{"formula": "amorphous In-Zn-O with In:Zn = 2:1", "case": "In atom (bonded to 6 O; 2.73 Å from the defect) at interstitial H (charge -1; as a hydroxyl; nearest metals In at 2.4 Å, In at 2.7 Å, In at 2.7 Å, In at 3.3 Å and In at 3.4 Å)", "xc": "HSE06 on r2SCAN geometries", "remark": "such values missed their lab check, which had only other elements; a learned potential made the glass; it may ionize in a larger cell; metals trap two of the electrons, and in HSE06 such forms are almost never as stable as charge +1; the sign means little, as η is near 1", "¹¹⁵In quadrupolar coupling constant C_Q [MHz]": -184}
{"formula": "amorphous In-Zn-O with In:Zn = 5:1", "case": "In atom (neighbours O at 2.15, 2.23, 2.33, 2.34, 2.51 and 2.56 Å; H at 1.73 Å; nearest metal Zn at 3.29 Å; 1.73 Å from the defect) at an O vacancy with one H 2.8 Å away (charge -1; as H on metal; the missing O was bonded to 3 In; the metals nearest to the vacant site are In at 1.5 Å, In at 1.9 Å, In at 2.3 Å, In at 2.8 Å and In at 3.4 Å)", "xc": "DFT (r2SCAN)", "remark": "such values missed their lab check, which had only other elements; a learned potential made the glass; metals trap two of the electrons, and in HSE06 such forms are almost never as stable as charge +1", "¹¹⁵In quadrupolar coupling constant C_Q [MHz]": -427, "EFG tensor asymmetry": 0.28}
{"formula": "amorphous multicomponent oxide with In, Ga and Zn cations in a mole ratio of 10:1:1", "case": "In atom (bonded to 6 O at 2.08 to 2.35 Å), pristine structure from quench run 6", "xc": "LAK on r2SCAN geometries", "remark": "such values missed their lab check, which had only other elements; a learned potential made the glass; the sign means little, as η is near 1", "¹¹⁵In quadrupolar coupling constant C_Q [MHz]": -210}
{"formula": "amorphous In-Ga oxide (In:Ga = 2:1)", "case": "In atom (bonded to 5 O; 3.95 Å from the defect) at an O vacancy holding one H (charge -1; as H on metal; the missing O was bonded to 2 In and 2 Ga; nearest metals In at 1.6 Å, In at 2.0 Å, Ga at 2.2 Å, Ga at 3.0 Å and Ga at 3.3 Å)", "xc": "LAK on r2SCAN geometries", "remark": "such values missed their lab check, which had only other elements; a learned potential made the glass; it may ionize in a larger cell; metals trap two of the electrons, and in HSE06 such forms are almost never as stable as charge +1; includes a lasting rearrangement of the glass", "¹¹⁵In quadrupolar coupling constant C_Q [MHz]": -399}
{"formula": "amorphous multicomponent oxide with In, Ga and Zn cations in a mole ratio of 3:2:1", "case": "In atom (bonded to 5 O; 3.78 Å from the defect) at an O vacancy (charge 0; the missing O was bonded to 1 In and 2 Ga; nearest metals Ga at 1.5 Å, Ga at 1.7 Å, In at 2.7 Å, Ga at 3.3 Å and Zn at 3.6 Å)", "xc": "LAK on r2SCAN geometries", "remark": "such values missed their lab check, which had only other elements; a learned potential made the glass; the sign means little, as η is near 1", "¹¹⁵In quadrupolar coupling constant C_Q [MHz]": -195}
{"formula": "amorphous In-Ga-O with In:Ga = 3:1", "case": "In atom (bonded to 7 O at 2.08 to 2.64 Å), pristine structure from quench run 8", "xc": "r2SCAN with semicore states", "remark": "such values missed their lab check, which had only other elements; a learned potential made the glass", "¹¹⁵In quadrupolar coupling constant C_Q [MHz]": -137}
{"formula": "amorphous multicomponent oxide with In, Ga and Zn cations in a mole ratio of 4:1:1", "case": "In atom (bonded to 5 O; to 4 O without the defect; 2.72 Å from the defect) at interstitial H (charge -1; as a hydroxyl; nearest metals In at 2.6 Å, In at 2.7 Å, In at 2.7 Å, In at 2.7 Å and In at 2.7 Å)", "xc": "HSE06 on r2SCAN geometries", "remark": "such values missed their lab check, which had only other elements; a learned potential made the glass; the structure isn't a minimum in HSE06; it may ionize in a larger cell; metals trap two of the electrons, and in HSE06 such forms are almost never as stable as charge +1", "¹¹⁵In quadrupolar coupling constant C_Q [MHz]": -252}
{"formula": "amorphous In-Zn-O with In:Zn = 1:1", "case": "In atom (bonded to 5 O at 2.07 to 2.28 Å), pristine structure from quench run 7", "xc": "r2SCAN with semicore states", "remark": "such values missed their lab check, which had only other elements; a learned potential made the glass; the sign means little, as η is near 1", "¹¹⁵In quadrupolar coupling constant C_Q [MHz]": -180}